r²SCAN+rVV10 gives the (100) surface of Ba2CdBi2 (Cmc21) (10.0 Å film) an ionisation energy of 3.64 eV. r²SCAN+SOC gives Cu substituting for Mg in MgZrPtPd (F-43m) (1 in 8) a D(E) averaged from about 0.4 eV below to about 0.4 eV above EF of 0.554 states/eV per atom. DFT (r2SCAN) gives a neutral vacancy on the Sc sublattice (VSc) (14-fold site) in ZnCu2IrSc4 (R-3m) (32-atom simulation cell) an average outward displacement of the defect's nearest neighbors of -0.004 angstrom and a largest host-atom relaxation distance of 0.179 angstrom. DFT (PBEsol) predicts that the Tl2S2Te (1 1 0) surface (Cmc21) (17.8-Å-thick slab) has an ionisation energy of 4.49 eV.